Q: What does r2SCAN meta-GGA give for orthorhombic TaCoNiRh in Pmmm?
A: The magnetisation is 0.20 T and the spin polarisation at Fermi level is -83 %.